Calculated properties

HSE06 hybrid DFT gives a (100) slab of KGdPdO3 [C2/m] (d_slab = 6.3 Å) a largest atomic spin magnetic moment of 6.931 Bohr magnetons. DFT-LDA gives neutral lead on the thorium site in Rb2ThPbS4 [P2/m] (32 atoms/cell) a largest atomic spin magnetic moment of 0.000 Bohr magnetons. HSE12s gives CrMnSb2O8 [Cmmm] (remark: not the ground state) a largest atomic spin magnetic moment of 3.597 Bohr magnetons. r2SCAN meta-GGA predicts that Mn substituting for Nb in 2H-NbS2 [P63/mmc] (1 in 8) has a largest atomic spin magnetic moment of 2.619 Bohr magnetons. DFT-LDA predicts that a neutral Sc vacancy (site 3 of 5) in YSc5AlN7 [Cm] (42-atom cell) has a largest atomic spin magnetic moment of 0.388 Bohr magnetons. r2SCAN meta-GGA predicts that a 2D form of MnPtSe4 [C2/m] (2L) (remark: not the ground state) has a largest atomic spin magnetic moment of 3.367 Bohr magnetons. r²SCANh gives a neutral fluorine-site vacancy (site 1 of 4) in Ge2OF4 [Cc] (28 atoms/cell) (remark: doubtful: the result may have an error that comes from the set-up or the analysis) a largest atomic spin magnetic moment of 0.149 Bohr magnetons. TASK predicts that MnBiNbO5 [P1] has a largest atomic spin magnetic moment of 4.625 Bohr magnetons. SOGGA gives a (110) slab of SrV3O8 [C2/m] (d_slab = 4.7 Å) a largest atomic spin magnetic moment of 0.870 Bohr magnetons. r²SCAN+rVV10 gives Mn2Cr3AlSe8 [R-3m] a largest atomic spin magnetic moment of 4.355 Bohr magnetons. r2SCAN meta-GGA predicts that a nitrogen atom occupying an oxygen lattice site (site 2 of 3) in Ca3MgO4 [Pmmm] (1 out of 16) (remark: doubtful) has a largest atomic spin magnetic moment of 0.797 Bohr magnetons. r2SCAN meta-GGA gives Ba4Cu4Co2O4Se3S [Amm2] a largest atomic spin magnetic moment of 2.490 Bohr magnetons.